First-principles data

Within GGA-PBEsol, Sc6Sn2N (space group P-3m1, #164) is found to have a room-temperature resistivity of 63.3 μΩ·cm.
Within r²SCAN, ZrCuZn2 (space group F-43m, #216) (in the ZrAuZn2 lattice) (remark: doubtful) is found to have a room-temperature resistivity of 30.2 μΩ·cm.
WCu5 (space group P-62m) (on the lattice of WRu5) was studied in GGA-PBEsol, where its room-temperature resistivity equals 39.7 μΩ·cm.
LaZnAl (space group Imm2) was studied in GGA-PBEsol, where its room-temperature resistivity equals 54.2 μΩ·cm.
Within GGA-PBEsol, CoGa2 (space group P4/mmm, #123) ((110) in-plane biaxial strain of -1%) is found to have a room-temperature resistivity of 9.3 μΩ·cm.
CuAuAgIn (space group P42/mmc, #131) was studied in GGA-PBEsol, where its room-temperature resistivity equals 7.5 μΩ·cm.
Within r²SCAN, Ti6InGa (space group P-6m2, #187) (remark: doubtful) is found to have a room-temperature resistivity of 65.1 μΩ·cm.
BaAl2PtSi (space group I4mm, #107) (in the BaMg2PtSi lattice) was studied in r²SCAN, where its room-temperature resistivity equals 35.0 μΩ·cm.
TaNbMo2 (space group Fm-3m, #225) was studied in GGA-PBEsol, where its room-temperature resistivity equals 4.2 μΩ·cm.
W5MoN6 (space group P3m1) was studied in r²SCAN, where its room-temperature resistivity equals 63.5 μΩ·cm.
Within GGA-PBEsol, WAl (space group P-1, #2) (in the WPt lattice) is found to have a room-temperature resistivity of 11.4 μΩ·cm.
NbMo2 (space group Cmmm, #65) was studied in GGA-PBEsol, where its room-temperature resistivity equals 4.4 μΩ·cm.
Within r²SCAN, Sc3O (space group P63/mcm) is found to have a room-temperature resistivity of 45.2 μΩ·cm.
Within r²SCAN, TiTaZn4 (space group P4/mmm, #123) (in the TiVZn4 lattice) is found to have a room-temperature resistivity of 10.2 μΩ·cm.
Within GGA-PBEsol, TiVTa2C4 (space group P2/m, #10) is found to have a room-temperature resistivity of 27.1 μΩ·cm.
BaCu2AlS4 (space group I-42m) was studied in r²SCAN (remark: doubtful), where its room-temperature resistivity equals 128.6 μΩ·cm.